First-principles data

With DD-r2SCAN, we obtain for Pt on Si's site next to Sn on Si's site in diamond cubic Si [Fd-3m] (net spin 0 μB at charge 0 and 1 μB at charge -1) (remark: the spin is unsure) a total mass-weighted distortion ΔQ (0/-1) of 1.75 amu^½ Å and a largest atomic displacement between the 0 and -1 charge states of 0.09 Å.
With RPBE-D3//r2SCAN+rVV10, we obtain for TiBr4 on the (101) face of low-cristobalite SiO2 bearing 4.9 single silanol groups per nm² (non-dissociative adsorption, θ = 0.61 nm⁻²) (remark: the same calculation in r2SCAN+rVV10 missed its lab check) an adsorption energy, defined as E(adsorbate/surface) − E(surface) − E(free adsorbate) of -0.52 eV.
With HSE06, we obtain for interstitial C in monoclinic ZrO2 [P21/c] (charge -1, spin 1/2, about C1 symmetry, nucleus: Zr with 7 O at 2.05 to 2.34 Å and 1 C at 2.47 Å, 2.47 Å from the atom with the most spin) (remark: this charge is never the stable one) a ⁹¹Zr quadrupole coupling constant C_Q of -27.5 MHz, a η_Q of 0.79, an integrated spin magnetization in the atom's Voronoi volume of 0.103 electrons, a local s-channel spin population (PAW-sphere projection) of 0.008 electrons, a PAW-sphere p spin population of the atom of 0.001 electrons and a d-projected spin magnetization within the atom's PAW sphere of 0.071 electrons.
With LDA, we obtain for Hf-doped wurtzite Al0.75Sc0.25N with Hf on 6.25% of cation sites and charge-compensating vacancies on 2.08% of cation sites (stress-free, single Al32Sc12Hf3N48 special quasirandom structure, collective polarization reversal through the hexagonal-BN-like intermediate) (remark: the same calculation in r2SCAN+rVV10 missed its lab check; real films switch at far lower fields) an E_c,int from the path's maximum slope, forward direction of 8.7 MV/cm and a backward intrinsic coercive field (maximum-slope estimate from the switching path) of 8.0 MV/cm.
Calculations on a surface Ru atom (bonded to H and 9 Ru, and to C of the adsorbate; 1.2 Å below the adsorbate-free surface's top heavy atom) beside intact adsorbed CH2 on (0001) face of ruthenium with 25% of its hcp hollows filled by oxygen in a 2×2 superstructure (adsorption density 0.99 nm⁻²) with r2SCAN on r2SCAN+rVV10 geometries yield a Bader atomic charge q(Ru) in the electronic ground state of 0.11 e and a Q_Bader of Ru (final state, incl. core-hole charge) of -0.20 e.
With HSE06 on r2SCAN geometries, we obtain for an In atom (neighbours O at 2.11, 2.20, 2.22 and 2.49 Å; nearest metal Zn at 2.80 Å; 3.05 Å from the defect) with the most spin in its sphere at an O vacancy holding one H (charge 0; as H on metal; the missing O was bonded to 2 In and 2 Zn; nearest metals Zn at 1.7 Å, Zn at 1.7 Å, In at 2.7 Å, Ga at 3.0 Å and In at 3.2 Å) in non-crystalline InGaZnO4 formed by cooling at 270 kelvin per picosecond (remark: not checked against measurements; a learned potential made the glass; the structure isn't a minimum in HSE06; it may ionize in a larger cell; this method's Ga and In couplings were 30 to 70% too small in two measured radicals; the isotropic part lacks core polarization; this form is never the stable one in HSE06) an isotropic hyperfine parameter a for In-115 of 6205 MHz, a ¹¹⁵In A-tensor principal value (smallest by absolute value) of 6114 MHz, an A_mid(¹¹⁵In) (hyperfine principal value of intermediate magnitude) of 6121 MHz and a ¹¹⁵In hyperfine coupling tensor principal component (largest in magnitude) of 6378 MHz.
With HSE06, we obtain for an O vacancy near the interface of monoclinic HfO2(001) on amorphous SiO2 (1.9 Å into the amorphous SiO2 from interface 2, at a site bonded to 2 Si, Fermi level at the VBM of monoclinic HfO2, against O2 molecules) (remark: one site in one model; not checked against measurements) a defect formation energy in charge state +1 of 4.08 eV and a defect formation energy in charge state 0 of 5.13 eV.
Calculations on a Si atom (bonded to 4 Si at 2.36 to 2.43 Å; 0.5 Å into the Si from the interface) in a stack of SiO2-covered Si(001) (model #3) with r2SCAN ΔSCF on HSE06 geometries (remark: atoms' shifts narrowly missed their lab check; one small model of the interface; the frozen core made Si's shifts 12% too large in test molecules) yield a core-level shift (CLS) of Si 2p from its mean binding energy at interior sites of the silicon layer of 0.09 eV.